First-principles data

compound  space group  case  theory  remark  result
Pb3Ba  -  (0001)-oriented film, about 14 Å thick, with Sb for the outermost Pb  HISS  -  mean density of states in a window of roughly ±0.2 eV centred on E_F 0.531 states/eV per atom
Cs2RbI3Br6  C2/m  -  HSE  -  enthalpy of mixing ΔH_mix from the R-3m end members CsIBr2 and RbIBr2 0.337 meV per atom
Cu2BaSb2Se6 (010)  P-1  13.6 Å film  HSE  -  EA 4.6 eV
Bi2Sb2STe5  P2/m  -  TASK  -  directionally averaged hole effective mass (harmonic mean) 0.121 m_0
Pb5Co11  Pm-3m  -  LDA  -  mean density of states in a window of roughly ±0.4 eV centred on E_F 1.386 states/eV per atom; spin polarization P close to the Fermi level -60.33 %; highest Gamma-point phonon wavenumber of the calculated cell 246.7 cm^-1; largest local magnetic moment (spin contribution) 1.546 μ_B; magnetocrystalline anisotropy energy (MAE, easy axis positive) 0.000 meV per atom; magnetocrystalline anisotropy constant K (K > 0 for an easy axis) 0.000 MJ/m³
Mo3S2SeTe3  Cm  V substituting for Mo (next to 1 S, 2 Se and 3 Te), 1 in 15  r2SCAN+rVV10  -  unit cell dimension b 3.390 angstrom; c lattice constant 10.89 angstrom; average distance from the dopant site to its 6 nearest neighbors 2.554 angstrom; ΔV_atom/V_atom -0.678 %
Al3B5P5As3  P3m1  Hg substituting for Al (site 2 of 3), 1 in 9  r2SCAN-L  doubtful: it includes the strain energy of another functional's geometry  ΔE_sub 2.5 eV
TiTe  P4/nmm  neutral Ti interstitial (Ti_i), 32-atom cell  r2SCAN+D3(BJ)  -  mean density of states in a window of roughly ±0.4 eV centred on E_F 0.760 states/eV per atom
ZrHfCN  P4mm  neutral missing C atom (V_C) (next to 5 Hf and 1 Zr), 48-atom cell  r2SCAN+SOC  -  mean density of states in a window of roughly ±0.4 eV centred on E_F 0.244 states/eV per atom
Al2AuZr2  C2/m  Ag-for-Au substitution (Ag_Au), 1 in 6  HISS  -  mean density of states in a window of roughly ±0.4 eV centred on E_F 0.395 states/eV per atom
CsRbPdH2  Cmcm  -  HSE  -  bulk modulus K 14 GPa
AlGa2LaMg (100)  I-4m2  8.6 Å film  GGA-PBEsol  -  E_vac − E_F 3.9 eV
AlRh4Ca2Si3  P-4m2  neutral missing Si atom (V_Si) (5-fold site), 40-atom cell, from the pure elements  SCAN  doubtful: it includes the strain energy of another functional's geometry  formation energy 3.4 eV
Y6As5Bi  C2/m  neutral H interstitial (H_i), 36-atom cell  GGA-PBEsol  -  mean density of states in a window of roughly ±0.4 eV centred on E_F 0.161 states/eV per atom
LaY4Al2  R-3m  (10-11) surface, 9.0 Å film  HSE  -  mean density of states in a window of roughly ±0.2 eV centred on E_F 0.849 states/eV per atom
Ni2PtCo2  -  (10-11)-oriented film, about 9 Å thick (on the ordered crystal's own axes)  HSE  doubtful  E_vac − E_F 4.4 eV